{"compound": "fersmite (calcium metaniobate)", "method": "HSE06", "theoretical band gap [eV]": 5.5}
{"compound": "Mg3Al4Ir(HPO4)4(PO4)4·8H2O", "space_group": "P1", "method": "r2SCAN", "formation energy [eV per atom]": -2.0}
{"compound": "Y7GaTa24N48", "space_group": "Cm", "method": "r2SCANh", "formation energy [eV per atom]": -1.3}
{"compound": "La6CoIn2", "space_group": "Amm2", "method": "r2SCAN", "D_calc [g/cm3]": 6.57, "energy above the lowest-energy combination of other phases [meV atom⁻¹]": 69, "DOS(EF) [per eV per atom]": 0.82}
{"compound": "Ca₂SnS₄", "space_group": "Cmmm", "method": "r2SCAN", "D_calc [g/cm3]": 3.07, "energy above the lowest-energy combination of other phases [meV atom⁻¹]": 19, "cohesive energy of the solid [eV per atom]": 4.35, "observed": "Ca2SnS4 (orthorhombic, Pnma): density 2.9256 g/cm³ (calculated from X-ray cell)"}
{"compound": "tin ditelluride", "space_group": "I4/mcm", "system": "(2 1 1) surface", "method": "r2SCAN+rVV10", "electron work function [eV]": 4.9}
{"compound": "CsNaS₃", "space_group": "Cmc2₁", "method": "HSE06", "formation energy [eV per atom]": -0.8}
{"compound": "NaSrAs", "space_group": "P-62m", "method": "r2SCAN", "theoretical band gap [eV]": 1.5}